1. tetragonal Na2HgGeS4 (space group I-4, #82): r2SCAN+rVV10 shifted to the HSE06 gap n_o(589 nm) 2.34, n_c(589 nm) 2.28
2. monoclinic C24H8O6 (space group P21/c, #14): r2SCAN+rVV10 n(C 2p) per atom summed over filled states 2.5, occupied C 2p band center relative to the valence band maximum -5.34 eV, n(H 1s) per atom summed over filled states 0.7, occupied H 1s band center relative to the valence band maximum -5.97 eV, n(O 2p) per atom summed over filled states 4.3, occupied O 2p band center relative to the valence band maximum -4.19 eV